First-principles data

- AgSbS$_{16}$F$_{6}$ in No. 15, at 1 GPa: HSE06+D3(BJ) lowest optical phonon frequency at Γ (imaginary shown as negative) 28.41 1/cm
- Ca2YO3 in P-3m1: MACE-MPA-0 (machine-learned potential) volume per atom 14.6 Å3/atom